| compound | space group | method | result |
|---|---|---|---|
| Sc<sub>5</sub>S<sub>7</sub> | C2/m | DFT (r2SCAN) | magnetic moment 0.00 μB per atom |
| CdGaSbS (11-20) surface | R3m | r²SCAN+rVV10 | ionization energy 5.12 eV |